First-principles data

monoclinic Hf0.5Zr0.5O2 of space group P21/c doped with Ga at a 3.12% cation-site fraction and F at a 1.56% anion-site fraction, fully relaxed, single Zr16Hf15GaO63F SQS by r²SCAN+rVV10 -> mean Bader charge of Zr 2.68 e
antipolar orthorhombic (Pbca) ZrO2, clamped to the polar phase's (011) plane at -3% biaxial strain, in its own lowest orientation by r²SCAN+rVV10 -> mean Bader charge of Zr 2.69 e, mean Bader charge of O -1.34 e